DFT results

β-cristobalite SiO2 [I-42d] (under biaxial strain of +4.5% in the (110) plane) was studied in DFT-PBEsol, where its E_strain equals 15.44 meV per atom and its avg. in-plane stress (+ = tension) equals 3.469 GPa.
MgLaAsO [P4/nmm] was studied in DFT-PBEsol (remark: doubtful), where its mean electronic dielectric constant ε_∞ equals 8.498 and its static refractive index n(0) averaged over directions equals 2.915.
Within r2SCAN+SOC, Cu4CaAs2 [R-3m] (+4.5% [0001]/[1-100] shear strain) is found to have a D(E) averaged from about 0.2 eV below to about 0.2 eV above E_F of 0.183 states/eV per atom, an E_strain of 2.106 meV per atom and a shear stress σ_s of 0.976 GPa.
Ag3Sb11 [Cm] was studied in DFT-HSE06, where its volume per atom equals 33.9 Å^3/atom.
Within DFT-r2SCAN, Ir3Mg [Imm2] (under biaxial strain of -2.25% in the (001) plane) (remark: without LO-TO splitting) is found to have a highest-frequency Γ mode without LO–TO splitting of 371 cm-1.
Within MACE-MPA-0 (machine-learned potential), BiAgLi2S4 [I-42m] is found to have an elastic stiffness c44 of 13.55 GPa, a Poisson's ratio (Voigt–Reuss–Hill average) of 0.386, a polycrystalline longitudinal elastic wave velocity v_l of 3.258 km/s, a transverse acoustic velocity v_T in polycrystalline form of 1.404 km/s and a θ_D from the mean sound velocity of 165.3 K.
Within BLYP, SnCdAsSb [R3m] (+1.5% strain applied along the [0001] axis) is found to have a D(E) averaged from about 0.2 eV below to about 0.2 eV above E_F of 0.101 states/eV per atom, an E_strain of 1.201 meV per atom and a stress along the uniaxial loading direction (positive for tension) of 0.702 GPa.
PdCa2O4 [Cmmm] was studied in SCAN+rVV10 (remark: doubtful), where its hole eff. mass (directional harmonic avg.) equals 1.595 m0.
TiCrSi3C5 [P3m1] (+1% (0001) biaxial strain, out-of-plane dimension fixed) was studied in CHGNet 0.3.0 (machine-learned potential), where its E_strain equals 2.650 meV per atom and its avg. in-plane stress (+ = tension) equals 3.619 GPa.
Within HISS, Ga4NP2Sb [P3m1] is found to have a lowest Γ-point phonon frequency excluding acoustic modes (imaginary reported as negative) of 50.00 cm-1.
Within DD-RSH-CAM, Cu2InGaS4 [I-4] (-1.5% uniaxial strain along [110]) is found to have a theoretical E_gap of 2.22 eV.
ScInS2 [R-3m] was studied in optB88-vdW, where its elastic stiffness c13 equals 30.36 GPa, its elastic stiffness c33 equals 103.8 GPa, its elastic stiffness c44 equals 24.65 GPa, its Poisson's ratio (Voigt–Reuss–Hill average) equals 0.265, its polycrystalline longitudinal elastic wave velocity v_l equals 4.752 km/s and its transverse acoustic velocity v_T in polycrystalline form equals 2.689 km/s.